Calculated properties

* monoclinic IGZO (P2/m, No. 10), fluorine–magnesium defect pair (F_O–Mg_Zn), Ga and Zn ordered in rows, charge +1, on the O site with 1 Zn at 1.98 Å and 3 In at 2.15 to 2.17 Å, atom: O with 2 Ga at 1.89 Å, 1 Mg at 1.95 Å and 1 Zn at 2.40 Å, 2.0 Å from the defect: r2SCAN ΔSCF (remark: such values missed their lab check) ΔEB(O 1s) relative to the same site in the perfect lattice 0.24 eV, ΔEB(O 1s) relative to the perfect-crystal O site average 0.51 eV, initial-state term of ΔEB(O 1s) (defective minus perfect crystal, same site) 0.05 eV, final-state relaxation contribution to the O 1s BE shift from the perfect-lattice value at the same site 0.19 eV
* orthorhombic Al1 Pt1 Y1 (Pnma, No. 62), structure optimized with r2SCAN, axes chosen so that c > a > b: r2SCAN + SOC Sharvin conductance per unit area through the (111) plane 0.373 ×10¹⁵ S/m²
* shorted metal-ferroelectric-metal structure of Pca2_1 Hf₀.₅Zr₀.₅O₂(111) with Ru(0001) as top and bottom electrodes, tFE = 10 cation layers, ordered cations, hcp-Ru strained to the FE lattice, abrupt monodomain model, P vs. cubic fluorite: LDA on r2SCAN+rVV10 geometries (remark: not checked against measurements) through-thickness electric field in the film (positive along P, negative against it) 0.8 MV/cm
* aluminum on the Si sublattice at the Σ11 (113)[11̄0] symmetric tilt grain boundary in fluorite CoSi₂, solute coverage of 1.07 nm⁻²: PBEsol + Landauer transport (remark: the same calculation in r2SCAN missed its lab check on pure metals' clean boundaries; may not be converged) excess specific resistance relative to the clean boundary -0.23 fΩ m², Sharvin-corrected specific resistance 1.64 fΩ m², average probability of electron reflection 57.1 %, Landauer G/A 0.3476 ×10¹⁵ S/m²
* β-Si3N4(0001) with 6.0 Cl and 6.0 NH per nm², surface Si atom (bonded to 4 N; 3.2 Å below the surface's top heavy atom; one of 9 alike): PBEsol ΔSCF on r2SCAN+rVV10 geometries (remark: its lab check passed, but had no case like this) Si 2p3/2 photoelectron peak position on a vacuum-referenced binding-energy scale calibrated with one experimental line 106.75 eV
* SiH(NMe2)3 adsorbed on bare Pt(111), coverage 0.94 per nm², reacted: split into SiC6H18N3 (on Pt) and H (on Pt), 1 Si-H bond opened: r2SCAN+rVV10 (remark: this method missed its lab check; other products may be lower) energy of reactive adsorption from the gas phase, negative for exothermic adsorption -3.58 eV
* hcp Ru (101̄2)[12̄10] symmetric tilt grain boundary containing Mn, areal solute density 1/0.69 nm⁻²: RPBE (remark: only its sign in r2SCAN was checked against measurements) change in ideal work of separation per segregant atom, Rice-Wang thermodynamic model, segregant remaining at its as-fractured site (negative if embrittling) 0.08 eV
* 2H-molybdenum ditelluride, antimony at the tellurium position (Sb_Te), using elemental reference phases for the atomic chemical potentials: r2SCAN+rVV10 with HSE06 band edges (remark: not checked against measurements) formation energy ΔEf with the Fermi level at the center of the bandgap 1.01 eV, stable charge state q at midgap EF -1 e